Simulation summary

compound, space group, system, expt., theory, result
In2GaP2Bi, P3m1, "Se substituting for P (next to 1 Ga and 3 In), under -1% of biaxial strain in the (0001) plane (on the ordered crystal's own axes), 25% Se", -, PBEsol, lattice constant a 4.213 Å; lattice constant c 10.84 Å; mean distance from the doped site to its 4 nearest neighbours 2.678 Å; change in volume per atom 3.272 %
CoNiSi2, -, "(010) film, around 12 Å in thickness, indices relative to the ordered structure's axes, outermost Co exchanged for Ru", -, PBEsol, computed band gap 0.00 eV
EuO, Fm-3m, -, "ordered moment 6.9 μB (rock salt, for Eu)", PBEsol, largest spin moment on one atom 6.516 μB
monoclinic ZrTiGe2Si2, "C2, no. 5", "(100) slab, film 6.6 angstroms in thickness", -, rSCAN, computed band gap 0.00 eV